Simulation summary

Task: estimate the HSE result for RuSi2 (P4/mmm, No. 123).
Answer: electronic DOS in a window of about ±0.2 eV centered on the Fermi energy 0.157 states/eV per atom and average Fermi velocity 5.480 10⁵ m/s